Computed values

compound, symmetry, functional, hole mass (harmonic mean over directions) [m_e]
Cs2Sn2Cl3Br3, P-4m2, PBE, 0.091